(112̄0)-oriented CaGeSi surface (space group R3m), 7.8 Å slab by r2SCAN meta-GGA -> surface energy γ 1.0 J/m²